Computed values

Crystal & Space group & Case & Functional & Remark & Result \\
\hline
the reaction Si2H6* → SiH3SiH2* + H* on Ru(0001) precovered with 5.9 O per nm² & - & 1.02 nm² cell & optB88-vdW//rev-vdW-DF2 & not checked against measurements; an adsorbate has partly split; it may split as it lands & reaction energy at infinite separation of the adsorbed species 0.03 eV \\
initially bare Ge(100), with buckled dimers (p(2×2)), after adsorbing 4.7 HF per nm² & - & 1.28 nm² cell & r2SCAN+rVV10 & a rebuilt layer, which a real surface needn't reach; this method missed its lab check on level shifts & HOMO level of the slab relative to vacuum -5.55 eV; absolute conduction band edge energy of the slab (vacuum scale) -4.05 eV \\
gaseous AlF3⁺ & - & doublet, cation of: aluminium trifluoride & ωB97X-D3(BJ) & - & Hirshfeld charge on Al 1.16 e; minimum Hirshfeld charge on a single F atom -0.20 e; maximum Hirshfeld atomic charge q$_{max}$(F) 0.02 e; Hirshfeld spin population on the Al atom 0.00; minimum Hirshfeld spin population on any F atom 0.00; maximum Hirshfeld spin population on a single F atom 0.50 \\
transition state of the gas-phase protolysis Ir(EtCp)(chd) + CH3OH → Ir(CH3O)(chd) + EtCpH & - & singlet path; EtCpH: 1-ethylcyclopentadiene, chd: 1,3-cyclohexadiene & ωB97X-D3(BJ) & - & breaking iridium–carbon bond distance 2.31 Å; Ir-C Mayer bond order (breaking bond) 0.93; breaking hydrogen–oxygen bond distance 1.21 Å; H-O Mayer bond order (breaking bond) 0.43; d(Ir–O) of the forming bond 2.04 Å; Mayer bond order of the developing iridium–oxygen bond 0.47 \\
As-site-doped InAs (F-43m) with 6.6×10²⁰ C atoms per cm³ (3.7% of that sublattice) & - & without spin-orbit coupling, r2SCAN+rVV10 cell size and shape kept as before doping, periodically spaced neutral dopants & TASK on r2SCAN geometries & not checked against measurements & energy shift of the top of the valence band on doping, with the cores of the host atoms lined up 0.032 eV; Bloch character retained by the valence band edge 98 %; C-projected weight of the valence-band edge 2.3 %; ΔE$_{C}$ on doping (host-core aligned) -0.116 eV; conduction-band-edge spectral weight after doping 93 %; carbon character of the conduction band edge 4.0 % \\
bare silicon (100) with p(2×2) dimer buckling & - & recoil ejection of Si from the surface, kick 25° from the outward normal at a random open azimuth to the Si atom, which has 3 Si-Si bonds to the surface and is outermost, 1.18 nm² cell at 0 K, one trajectory after a recoil of 9.555 eV & r2SCAN molecular dynamics & - & instantaneous E$_{k}$ of Si in the surface-normal direction at 7.89 fs 7.08 eV; instantaneous E$_{k}$ of Si in the surface-normal direction at 15.16 fs 5.68 eV; instantaneous E$_{k}$ of Si in the surface-normal direction at 23.26 fs 4.19 eV; instantaneous E$_{k}$ of Si in the surface-normal direction at 34 fs 2.85 eV; instantaneous E$_{k}$ of Si in the surface-normal direction at 46.1 fs 2.00 eV; instantaneous E$_{k}$ of Si in the surface-normal direction at 61.23 fs 1.33 eV \\
beta-silicon nitride & - & V$_{N}$ defect, charge 0, spin 1/2, on the N site with 3 Si at a mean 1.73 Å, about Cs symmetry, nucleus: N with 3 Si at 1.72 to 1.75 Å, 4.59 Å from the atom with the most spin & DFT-HSE06 & - & net p-electron spin within the atom's projector augmented-wave sphere 0.035 electrons \\
amorphous In-Zn mixed oxide with a molar In-to-Zn ratio of 2:1 & - & Zn atom (bonded to 4 O; 3.39 Å from the defect) at an O vacancy holding two H (charge +2; as one H on metal and a hydroxyl; the missing O was bonded to 2 In and 2 Zn; nearest metals In at 2.0 Å, Zn at 2.1 Å, In at 2.7 Å, Zn at 3.3 Å and Zn at 3.4 Å) & LAK on r2SCAN geometries & such values missed their lab check; a learned potential made the glass & electric quadrupole interaction constant C_Q(⁶⁷Zn) 32.0 MHz \\
single aluminum atom on the (111) face of palladium & - & - & transition-state theory on RPBE with PBEsol's prefactor & the same calculation in r2SCAN+rVV10 missed its lab check on barriers; the slab's magnetism may be an artefact; only a scale, as the barrier is under 3 kT & hopping rate per path in the easiest direction at 400 °C 3e+11 s⁻¹ \\
Hg at the Σ5 (210)[001] symmetric tilt grain boundary in fcc Al & - & most stable site, one solute atom per 0.89 nm² & DFT-r2SCAN & - & closest Hg-Al separation at the solute atom 2.92 Å; Voronoi cell volume of the Hg solute 20.3 Å3 \\
HfO$_{2}$($\bar{1}$11) (monoclinic, hydroxylated, 2.3 terminal OH nm⁻² + 2.3 bridging OH nm⁻²) & - & surface O atom (bonded to 3 Hf, and to Si of the adsorbate; 1.0 Å below the adsorbate-free surface's top heavy atom) beside the adsorbed product of the step O-H* + Si(nPr)Cl3 → O-Si(nPr)Cl2* + HCl, θ = 0.76 nm⁻² & r2SCAN on r2SCAN+rVV10 geometries & the product may have lower forms & ground-state Bader charge of O -1.49 e; QTAIM charge of O in the presence of the core hole, including the hole's charge -0.91 e \\
zinc-blende SiGe & - & Cu$_{Si}$ defect, an ordered alloy, charge 0, spin 1/2, about Cs symmetry, nucleus: Si with 4 Ge at 2.40 to 2.41 Å, 2.4 Å from the atom with the most spin & DFT-HSE06 & not the lowest state that a search found; not HSE06's ground state; probably depends on the cell's size; a mean over unlike nuclei or directions; sensitive to the k-mesh & spin density integrated over the atom's Voronoi cell 0.038 electrons; atomic s spin population ρ$_{s}$ (PAW sphere) 0.001 electrons; net p-electron spin within the atom's projector augmented-wave sphere 0.011 electrons; atomic d spin population ρ$_{d}$ (PAW sphere) 0.003 electrons \\
diamond (carbon) & - & substitutional vanadium impurity, q = -1, spin state 2S = 2 & DFT-r2SCAN & - & d_V–C (4 nearest C) 1.82 Å; harmonic vanadium–carbon stretch constant for the 4 closest carbon atoms 28.5 eV/Å² \\
unsupported (010) nanosheet comprising 6 cationic layers of m-ZrO$_{2}$ (P21/c) & - & each surface carrying 1 added HF per 27 Å² & r2SCAN+rVV10 & not checked against measurements; sensitive to the arrangement of H; the k-mesh can miss a band edge & ionisation energy (mean of both faces) 7.88 eV; mean electron affinity of the two faces 3.52 eV; calculated E$_{gap}$ (counting any surface states) 4.3 eV \\
zinc telluride & - & C$_{Zn}$ defect, Δμ$_{i}$ = 0 for all elements, relative to the elemental phases & r2SCAN+rVV10 with HSE06 band edges & not checked against measurements & formation energy (E$_{F}$ = E$_{g}$/2) 5.83 eV; stable charge state q at midgap E$_{F}$ 0.00 e \\
isolated system of one neutral sulfur atom and one neutral lanthanum atom & - & most stable electronic state found, E = 0 for the dissociated atoms & scalar-relativistic MP2 & not checked against measurements & interatomic potential at 0.4 Å 2898.4 eV; interatomic potential at 0.45 Å 2105.3 eV; interatomic potential at 0.5 Å 1575.3 eV; interatomic potential at 0.6 Å 912.3 eV; interatomic potential at 0.7 Å 548.7 eV; interatomic potential at 0.8 Å 354.0 eV \\
In-Ga-Zn oxide (amorphous, 3:1:2 metal atomic ratio) & - & Ga atom (neighbours O at 1.82, 1.83 and 1.86 Å; H at 1.73 Å; nearest metal Zn at 2.99 Å; 1.73 Å from the defect) at an O vacancy holding one H (charge -1; as H on metal; the missing O was bonded to 1 In, 1 Ga and 2 Zn; nearest metals Zn at 1.9 Å, Ga at 1.9 Å, Zn at 2.4 Å, In at 3.2 Å and Ga at 3.4 Å) & HSE06 ΔSCF on r2SCAN geometries & not checked against measurements; a learned potential made the glass; it may ionize in a larger cell; metals trap two of the electrons, and in HSE06 such forms are almost never as stable as charge +1; without the cell's charged background, about 0.2 eV higher per unit of positive charge & ΔBE(Ga 2p) relative to the Ga mean in the defect-free film 0.58 eV \\
reaction Co(iPr-amd)2(g) + Si2H6(g) → CoSi2(s) + 2 CH3CCH(g) + 4 CH3CN(g) + C2H4(g) + 8 H2(g) & - & iPr-amd: N,N'-diisopropylacetamidinate & ωB97M(2) with measured sublimation enthalpies and rev-vdW-DF2's formation energy of the solid & the same calculation in ωB97M-V missed its lab check & reaction enthalpy at 298 K 7.20 eV \\
H2S adsorbed on W(110), with half a layer of O in threefold hollows (2×1) & - & coverage 0.88 per nm², intact & r2SCAN+rVV10 & at best metastable, as a reacted form is lower in r2SCAN+rVV10 & Bader net charge on the adsorbed molecule or its fragments 0.07 e; ΔWF on adsorption -0.58 eV \\
HfO$_{2}$ (amorphous) contacted on both sides by Ti$_{3}$AlC(001) & - & model's only Hf atom bonded to four O and one Al in the amorphous HfO2 in a stack & PBEsol on r2SCAN geometries & atoms' shifts narrowly missed their lab check; one small model of the interface; the stack's own moments are left out; the shift's zero is unsure by a few tenths of an eV; the frozen core made Hf's shifts 21% too large in test molecules & initial-state Hf 4f binding-energy shift (relative to the mean line 3 to 5.5 Å from the metal in the amorphous HfO2) -0.15 eV \\
YNi$_{2}$Ge$_{2}$ (yttrium nickel germanide) & I4/mmm & - & DFT-PBEsol & not checked against measurements & product of bulk resistivity and electron mean free path for current along a, with constant mean free path 12.3 ×10⁻¹⁶ Ω m²; ρ₀λ product along c (constant mean free path approximation) 8.88 ×10⁻¹⁶ Ω m²; orientation-averaged ρ₀λ figure of merit in the constant-mean-free-path approximation 10.9 ×10⁻¹⁶ Ω m² \\
the gas-phase ion-pair formation e⁻ + MoF2Cl3 → MoFCl3⁺ + F⁻ + e⁻ & - & - & r2SCAN-D4//ωB97X-D3(BJ) & not checked against measurements & thermodynamic threshold energy at 0 K 9.27 eV \\
gas-phase reaction Sb(OMe)3 + NH3 → Sb(NH2)(OMe)2 + MeOH & - & - & transition-state theory on CCSD(T)//PBE0-D3(BJ) & not checked against measurements; the barrier from the reactants' complex may be much higher & log10 of the rate per molecule in s⁻¹ at a co-reactant partial pressure of 100 Pa and 200 °C -4.5; log10 of the rate per molecule in s⁻¹ at a co-reactant partial pressure of 100 Pa and 300 °C -3.3; log10 of the rate per molecule in s⁻¹ at a co-reactant partial pressure of 100 Pa and 400 °C -2.5 \\
polar orthorhombic (Pca21) Hf0.5Zr0.5O2 with Mg on 3.12% of the cation sites and compensating vacancies on 1.56% of the O sites & - & (111) film at -1% biaxial strain, one quasi-random Zr16Hf15MgO63 cell, uniform polarization reversal with oxygen crossing the cation planes, through Pbcm & HSE06 on r2SCAN+rVV10 geometries & - & calculated E$_{gap}$ (at the transition state) 5.0 eV \\
the gas-phase reaction Al(CH2CHCH2)Cl2 → Al(CH2CHCH)Cl + HCl & - & - & ωB97M(2)//PBE0-D3(BJ) & the same calculation in ωB97M-V missed its lab check on main-group barriers; the saddle lies below the separated products & enthalpy of activation at 298 K for a single step 224.0 kJ/mol \\
MgAlSi (magnesium aluminum silicide) & Pnma & - & r2SCAN + Boltzmann transport & this method missed its lab check & ρ$_{ph}$ along the a axis at 373 K 46.4 micro-ohm cm; phonon-limited electrical resistivity along b at 373 K 10.6 micro-ohm cm; phonon-limited electrical resistivity along c at 373 K 13.9 micro-ohm cm; ρ$_{ph}$,avg at 373 K (average over directions) 16.0 micro-ohm cm \\
gas-phase dissociation AsMe2⁻ → AsMe + CH3⁻ & - & - & ωB97M-V//ωB97X-D3(BJ) & not checked against measurements & dissociation energy D_0 3.15 eV \\
reaction Al(CH3CH(CH2)CH3)(Me-amd)* → Al(Me-amd)* + CH3CH(CH2)CH3* on Al-terminated θ-CuAl2(001) & - & Me-amd: N,N'-dimethylacetamidinate & optB88-vdW//rev-vdW-DF2 & the same calculation in rev-vdW-DF2 missed its lab check & activation barrier relative to the adsorbed reactant 0.77 eV \\
an isolated pair of neutral Si and Rb atoms & - & lowest electronic state found, relative to the separate atoms & scalar-relativistic PBE0 & not checked against measurements & interatomic potential at 1.8 Å 5.566 eV; interatomic potential at 2 Å 2.650 eV; interatomic potential at 2.2 Å 1.131 eV; interatomic potential at 2.4 Å -0.231 eV; interatomic potential at 2.6 Å -1.024 eV \\
RuAl(110)/wz-AlN(0001)/RuAl(110) stack in short circuit & - & ferroelectric: 8 cation layers, single domain, electrodes: CsCl-type RuAl strained to the ferroelectric, interfaces: abrupt & spin-polarized r2SCAN+rVV10 on geometries relaxed without spin & the same calculation in r2SCAN+rVV10 missed its lab check; the electrode is strained by up to 6.2%; an electrode reconstructed; includes any change in the interface's bonding & Φ$_{n}$(P away from electrode) − Φ$_{n}$(P toward electrode) -0.35 eV \\
amorphous InGaZnO4 of low density (5.53 g/cm³) & - & In atom (neighbours O at 2.03, 2.07, 2.17, 2.18 and 2.23 Å; nearest metal Ga at 2.94 Å; 2.26 Å from the defect) at an O vacancy (charge +1; the missing O was bonded to 3 In and 1 Ga; nearest metals Ga at 1.8 Å, In at 2.3 Å, In at 2.5 Å, In at 2.7 Å and Ga at 3.3 Å) & DFT-r2SCAN & not checked against measurements; a learned potential made the glass; this method's Ga and In couplings were 30 to 70% too small in two measured radicals; the isotropic part lacks core polarization; this form is never the stable one in HSE06 & ¹¹⁵In isotropic hyperfine coupling constant -12.6 MHz; principal hyperfine parameter A$_{ii}$ of ¹¹⁵In (smallest in magnitude) 2.6 MHz; ¹¹⁵In hyperfine interaction along the principal axis of second-strongest coupling -19.5 MHz; largest-magnitude principal value of the ¹¹⁵In hyperfine tensor -21.0 MHz \\
one F atom replacing one O atom in amorphous In-Ga-Zn oxide (In:Ga:Zn atomic ratio 5:1:3) & - & O site, bond lengths before defect formation: 1.79 Å to Ga, 1.88 Å to Zn, 2.10 Å to In, ε$_{F}$ at CBM, vs. ½F$_{2}$ and ½O$_{2}$ & DFT-HSE06 & a learned potential made the glass; not checked against measurements; one site in one model & formation energy at charge +1 -1.30 eV \\